{"compound": "tetragonal NiTi", "space_group": "I41/amd", "method": "r2SCAN", "theoretical density [g/cc]": 6.40, "E_compound − E_competing phases [meV/atom]": 104, "energy of cohesion [eV atom⁻¹]": 4.96, "DOS at the Fermi level [per eV per atom]": 0.89, "experiment": "NiTi (phase not stated): density 6.45 g/cm³ (55-Nitinol, near-equiatomic)"}